silver mercury iodide (#111); PBEsol; lowest optical-branch frequency at the BZ center (negative for an imaginary mode) 24.94 cm⁻¹
K₂LiI₂Br (#71); PBEsol; lowest optical-branch frequency at the BZ center (negative for an imaginary mode) -135.3 cm⁻¹; average ε∞ 3.112; long-wavelength refractive index n∞ averaged over polarisation directions 1.764
Mn2SnS4 (Cmmm), +1.5% shear strain between [010] and [100]; HSE06; lowest optical-branch frequency at the BZ center (negative for an imaginary mode) 73.47 cm⁻¹
CaAu4ZnIn (I-4m2); PBEsol; lowest optical-branch frequency at the BZ center (negative for an imaginary mode) 18.39 cm⁻¹